DFT results

HSE06-D3(BJ)//r2SCAN+rVV10 gives the reaction La-O-H* + SiH3(NiPr2) → La-O-SiH3* + HNiPr2 (next cycle's ligand exchange; following O-H* + LaCp3 → O-La(C5H5)2* + CpH and then O-La(C5H5)2* + H2O → O-La(C5H5)(OH)* + CpH and then O-La(C5H5)(OH)* + H2O → O-La(OH)2* + CpH; the grafted La is bonded to two O and two OH of the surface) on OH-terminated α-cristobalite SiO2(101) with 4.9 OH nm⁻² as single silanols (1.63 nm² cell) (remark: the reference surface relaxed to a lower form; the starting fragment isn't quite the equation's) a calculated gap of the thin slab with its surface states (before the step) of 6.85 eV, a highest occupied level of the slab (before the step, relative to vacuum) of -8.06 eV, a lowest unoccupied level of the slab (before the step, relative to vacuum) of -1.21 eV, a calculated gap of the thin slab with its surface states (after the step, with any gaseous product gone) of 6.95 eV, a highest occupied level of the slab (after the step, with any gaseous product gone, relative to vacuum) of -8.25 eV and a lowest unoccupied level of the slab (after the step, with any gaseous product gone, relative to vacuum) of -1.30 eV.